First-principles data

Compound; Symmetry; Method; Result
rhombohedral PtSc7Br12; R-3, No. 148; r²SCAN+rVV10; net magnetization 0.022 T
rhombohedral Mg2SnN; R-3m, No. 166; r2SCAN; "Mg-site V_zz 1.55 ×10²¹ V/m²; EFG asymmetry parameter η at the Mg site 0.00; absolute value of eQV_zz/h at the magnesium nucleus 7.45 MHz; highest zero-field quadrupole resonance frequency of the Mg nuclei 2.23 MHz; Sn-site V_zz -24.3 ×10²¹ V/m²; EFG asymmetry parameter η at the Sn site 0.00"
monoclinic CdAtBr; P21/m, No. 11; r²SCAN+rVV10; "Cd-site V_zz -1.47 ×10²¹ V/m²; EFG asymmetry parameter η at the Cd site 0.39; At-site V_zz -10.7 ×10²¹ V/m²; EFG asymmetry parameter η at the At site 0.98; Br-site V_zz -6.16 ×10²¹ V/m²; EFG asymmetry parameter η at the Br site 0.46"
Cs2NaCaBr5; Cmc21; r²SCAN+rVV10; "mean Bader atomic volume of cesium 38.1 Å³; mean Bader atomic volume of sodium 10.6 Å³; mean Bader atomic volume of calcium 14.3 Å³; mean Bader atomic volume of bromine 44.4 Å³"
tetragonal HfIr4Sn6; I-42m, No. 121; r2SCAN; "Hf 5d PDOS at E_F (states/eV/Hf atom) 0.68; Ir 5d PDOS at E_F (states/eV/Ir atom) 0.29; Sn 5s PDOS at E_F (states/eV/Sn atom) 0.035; Sn 5p PDOS at E_F (states/eV/Sn atom) 0.22"
orthorhombic HfZr2NiAu2Al3; Amm2, No. 38; r2SCAN; "reflectivity (450 nm) 50 %; reflectivity (550 nm) 54 %; reflectivity (633 nm) 54 %; reflectivity (650 nm) 53 %"
tetragonal Li2PrDyO2Se2; P4mm, No. 99; r²SCAN shifted to the HSE06 gap; "index of refraction at 589 nm for light polarized perpendicular to the c-axis 2.37; refractive index along the c axis at 589 nm 2.27"
orthorhombic MnInSn2Se5; Cmc21, No. 36; r²SCAN+rVV10; Mn local moment 3.98 Bohr magnetons